## InVF3 in Pm-3m
r2SCAN+rVV10 results
minimum VB1–VB2 splitting over states near the VBM: 0.00 eV
minimum eigenvalue of the hole effective-mass tensor: 31.68 m₀
largest principal effective mass of holes: 31.68 m₀
magnitude of the exchange splitting of the valence band edge: 0.00 eV
energy separation to the next band at the valence band maximum: 0.00 eV

## Dy3CdO2(BH4)2Br3F2 in P3
r2SCAN+rVV10 results
minimum VB1–VB2 splitting over states near the VBM: 0.00 eV
minimum eigenvalue of the hole effective-mass tensor: 1.25 m₀
magnitude of the exchange splitting of the valence band edge: 0.00 eV
energy separation to the next band at the valence band maximum: 0.00 eV